compound, case, functional, remark, shortest Hf–Br bond length [Å], longest Hf–Br bond [Å], shortest Hf–O bond length to the surface [Å], d_max(Hf–O) to the surface [Å], z coordinate relative to the highest non-hydrogen atom of the slab without adsorbate [Å]
amorphous SiO2 with surface densities of 2.1 OSi(CH3)3 and 2.1 OH per nm², "Hf atom (bonded to 4 Br, and to 2 O of the surface) of intact adsorbed HfBr4, coverage 0.69 × 10¹⁴ cm⁻²", r2SCAN+rVV10, "one small patch, and a learned potential made the glass; the surface is metastable, as it has a lower form", 2.48, 2.57, 2.29, 2.37, -1.5